Simulation summary

DFT (LDA) gives WMoIrCo4Cu (Pm) (remark: doubtful: it includes the strain energy of another functional's geometry) an excess enthalpy over a mechanical mixture of Amm2 WMoIrCo5 and Amm2 WMoIrCu5 of 10.01 meV atom⁻¹.